amorphous SiO2 with 4.1 OH per nm², band of the antisymmetric C-H stretch of CH3 bonded to C (2 modes per cell) at the reacting site before the step O-H* + O-Ru(EtCp)* → (O)2Ru* + EtCpH (earlier: Ru(EtCp)(dmpd) binds at O-H and loses dmpd as Hdmpd; dmpd = 2,4-dimethylpentadienyl), 1.5 nm² cell by rev-vdW-DF2 (remark: one small patch, and a learned potential made the glass) → mean length of the stretching bonds 1.102 Å